Computed values

Compound  Symmetry  experiment  Theory  Remark  Result
NaCs2SbCl6 double perovskite  -  -  r2SCAN+rVV10  -  mh* along the heaviest direction 2.48 m0; energy separation to the next band at the valence band maximum 1.56 eV; minimum CB to CB+1 separation ΔE_min around the CBM 0.71 eV; minimum splitting between the top two valence bands near the VBM 1.23 eV; m*_max (electrons and holes, all directions) 2.48 m0; greater of the density-of-states masses mde and mdh 8.39 m0
KCu2TaSe4  Ama2  -  r2SCAN+rVV10  -  mh* along the heaviest direction 2.62 m0; energy separation to the next band at the valence band maximum 0.68 eV; minimum CB to CB+1 separation ΔE_min around the CBM 0.00 eV; minimum splitting between the top two valence bands near the VBM 0.01 eV
B2SeS  No. 186  -  r2SCAN+rVV10  -  mh* along the heaviest direction 1.58 m0; energy separation to the next band at the valence band maximum 0.99 eV; minimum CB to CB+1 separation ΔE_min around the CBM 0.00 eV; minimum splitting between the top two valence bands near the VBM 0.89 eV; limited DOS effective mass of electrons 2.47 m0
CrInGeS4  No. 10  -  r²SCAN  -  mh* along the heaviest direction 2.17 m0; energy separation to the next band at the valence band maximum 0.73 eV; minimum CB to CB+1 separation ΔE_min around the CBM 0.39 eV; minimum splitting between the top two valence bands near the VBM 0.56 eV
LaAgO2  I41/amd  -  r²SCAN  -  mh* along the heaviest direction 16.46 m0; energy separation to the next band at the valence band maximum 0.18 eV; minimum CB to CB+1 separation ΔE_min around the CBM 2.74 eV; minimum splitting between the top two valence bands near the VBM 0.00 eV
ZnNaP  No. 62  -  r²SCAN  -  mh* along the heaviest direction 1.00 m0; energy separation to the next band at the valence band maximum 0.05 eV; minimum CB to CB+1 separation ΔE_min around the CBM 0.00 eV; minimum splitting between the top two valence bands near the VBM 0.00 eV; splitting between the spin-up and spin-down conduction band minima 0.00 eV; energy separation between the VBM and the opposite-spin valence band edge 0.00 eV
SnTi2BaO6  No. 160  -  r2SCAN+rVV10  -  mh* along the heaviest direction 1.30 m0; energy separation to the next band at the valence band maximum 1.29 eV; minimum CB to CB+1 separation ΔE_min around the CBM 0.00 eV; minimum splitting between the top two valence bands near the VBM 1.19 eV; mean effective mass m* of the heavier charge carrier 2.23 m0; ratio of the larger to the smaller of the average electron and hole effective masses 2.09
SnZrO4  No. 31  -  r2SCAN+rVV10  -  mh* along the heaviest direction 1.99 m0; energy separation to the next band at the valence band maximum 0.64 eV; minimum CB to CB+1 separation ΔE_min around the CBM 1.13 eV; minimum splitting between the top two valence bands near the VBM 0.31 eV
GaMg2Te2I3  No. 156  -  r2SCAN+rVV10  or more  mh* along the heaviest direction 50 m0
silver(I) hydrosulfide  No. 160  -  r2SCAN+rVV10  -  mh* along the heaviest direction 11.74 m0; energy separation to the next band at the valence band maximum 0.29 eV; minimum direct CB1–CB2 splitting near the CBM 4.39 eV; minimum splitting between the top two valence bands near the VBM 0.00 eV; splitting between the spin-up and spin-down conduction band minima 0.00 eV; energy separation between the VBM and the opposite-spin valence band edge 0.00 eV
monoclinic indium(II) selenide  No. 12  InSe (hexagonal): hole mass = 0.5 m_e (in the basal plane)  r2SCAN+rVV10  -  mh* along the heaviest direction 1.14 m0; energy separation to the next band at the valence band maximum 1.24 eV; minimum CB to CB+1 separation ΔE_min around the CBM 1.17 eV; minimum splitting between the top two valence bands near the VBM 0.88 eV; splitting between the spin-up and spin-down conduction band minima 0.00 eV; energy separation between the VBM and the opposite-spin valence band edge 0.00 eV
orthorhombic silicon(IV) selenide  -  -  r2SCAN+rVV10  -  mh* along the heaviest direction 3.44 m0; energy separation to the next band at the valence band maximum 0.84 eV; minimum CB to CB+1 separation ΔE_min around the CBM 1.47 eV; minimum splitting between the top two valence bands near the VBM 0.69 eV